First-principles data

- ordered InSe$_{0.5}$S$_{0.5}$ (#187): r²SCAN+rVV10 directionally averaged hole effective mass (harmonic mean) 0.252 m₀
- ordered SnS$_{0.5}$Se$_{1.5}$ (#164): PBE+D3(BJ) directionally averaged hole effective mass (harmonic mean) 0.643 m₀
- KAgO (#139): PBE+D3(BJ) directionally averaged hole effective mass (harmonic mean) 2.915 m₀
- Mg$_{6}$CdZnO$_{8}$ (#12): r2SCAN meta-GGA directionally averaged hole effective mass (harmonic mean) 1.100 m₀
- AlBN$_{2}$ (#187), at 0.5 GPa: PBE+D3(BJ) (remark: doubtful) directionally averaged hole effective mass (harmonic mean) 1.876 m₀
- ordered Ge$_{0.5}$Si$_{2.5}$N$_{4}$ (#82), -2% biaxial strain in the (110) plane: GGA-PBEsol (remark: doubtful) directionally averaged hole effective mass (harmonic mean) 1.288 m₀
- KYSn$_{2}$O$_{6}$ (#225): AM05 (remark: doubtful) directionally averaged hole effective mass (harmonic mean) 1.003 m₀
- cubic lead(II) titanate: GLLB-SC directionally averaged hole effective mass (harmonic mean) 0.515 m₀
- NaAsF6 (Fm-3m): GLLB-SC (remark: doubtful) directionally averaged hole effective mass (harmonic mean) 7.645 m₀
- Sr$_{2}$OCl$_{2}$ (#65), at 6 GPa: GLLB-SC (remark: doubtful) directionally averaged hole effective mass (harmonic mean) 2.438 m₀
- GaBN$_{2}$ (#25): vdW-DF2 (remark: doubtful) directionally averaged hole effective mass (harmonic mean) 0.698 m₀
- barium zirconium oxide (#140), -1.5% uniaxial strain along [001]: GGA-PBEsol (remark: doubtful) directionally averaged hole effective mass (harmonic mean) 1.257 m₀
- ordered Ga$_{0.5}$Al$_{0.5}$N (#160), +1% biaxial strain in the (0001) plane: DFT-LDA directionally averaged hole effective mass (harmonic mean) 0.497 m₀, E$_{strain}$ 3.187 meV atom⁻¹, mean in-plane stress (negative in compression) 4.665 GPa
- ZnSnO$_{2}$ (#99): DFT-LDA (remark: doubtful) directionally averaged hole effective mass (harmonic mean) 0.982 m₀
- ordered ZnS$_{0.75}$Se$_{0.25}$ (#156), -2% biaxial strain in the (0001) plane: GGA-PBE directionally averaged hole effective mass (harmonic mean) 0.388 m₀, E$_{strain}$ 7.917 meV atom⁻¹, mean in-plane stress (negative in compression) -2.902 GPa
- hexagonal barium dichloride, -1.5% uniaxial strain along [11-20], other dimensions held: GGA-PBEsol directionally averaged hole effective mass (harmonic mean) 1.069 m₀, E$_{strain}$ 1.231 meV atom⁻¹, applied uniaxial stress (σ > 0 for tension) -0.955 GPa
- ordered AlP$_{0.25}$As$_{0.75}$ (#25), +2.25% biaxial strain in the (001) plane, other dimensions held: r2SCAN meta-GGA directionally averaged hole effective mass (harmonic mean) 0.274 m₀, E$_{strain}$ 12.12 meV atom⁻¹, mean in-plane stress (negative in compression) 3.716 GPa
- K4P3Br3 (Cm): GGA-PBE (remark: doubtful) directionally averaged hole effective mass (harmonic mean) 3.903 m₀
- ordered Ge$_{1.5}$Si$_{1.5}$N$_{4}$ (#6), -0.75% uniaxial strain along [100]: GGA-PBEsol directionally averaged hole effective mass (harmonic mean) 1.281 m₀, E$_{strain}$ 0.518 meV atom⁻¹, applied uniaxial stress (σ > 0 for tension) -1.841 GPa
- Ca$_{2}$ScPO$_{6}$ (#87): GGA-PBEsol (remark: doubtful) directionally averaged hole effective mass (harmonic mean) 1.706 m₀
- Y3GeN3O2 (Fmm2): GGA-PBEsol directionally averaged hole effective mass (harmonic mean) 0.939 m₀
- WMoS4 (P-6m2), +2.4% biaxial strain in the (0001) plane, other dimensions held: r2SCAN meta-GGA directionally averaged hole effective mass (harmonic mean) 0.592 m₀
- dimercury sulfate (#13), -1% biaxial strain in the (001) plane: r²SCAN+rVV10 directionally averaged hole effective mass (harmonic mean) 0.509 m₀
- barium dioxide (#62): r2SCAN meta-GGA (remark: doubtful) directionally averaged hole effective mass (harmonic mean) 2.563 m₀
- Rb$_{2}$KAsF$_{6}$ (#225), +2.25% shear strain between [001] and [110]: r2SCAN meta-GGA (remark: doubtful) directionally averaged hole effective mass (harmonic mean) 2.039 m₀
- Cd$_{3}$ZnTe$_{2}$Se$_{2}$ (#35), -0.75% uniaxial strain along [010]: revPBE+D3 directionally averaged hole effective mass (harmonic mean) 0.195 m₀
- ordered In$_{0.2}$Ga$_{0.8}$P (#160), at 0.5 GPa: GGA-PBEsol directionally averaged hole effective mass (harmonic mean) 0.252 m₀
- KScTi$_{2}$O$_{6}$ (#25): LAK directionally averaged hole effective mass (harmonic mean) 2.234 m₀
- Sn$_{2}$GeSi$_{3}$N$_{8}$ (#6): DFT-LDA (remark: doubtful) directionally averaged hole effective mass (harmonic mean) 2.272 m₀
- KLaSn$_{2}$O$_{6}$ (#225): LDA+U (remark: doubtful) directionally averaged hole effective mass (harmonic mean) 1.066 m₀
- ordered W$_{0.5}$Mo$_{0.5}$Te$_{2}$, sheet, +1.5% uniaxial strain along a shortest lattice vector: GLLB-SC directionally averaged hole effective mass (harmonic mean) 0.498 m₀
- Ga$_{3}$PAs$_{2}$ (#156), at 2 GPa: GGA-PBE directionally averaged hole effective mass (harmonic mean) 0.135 m₀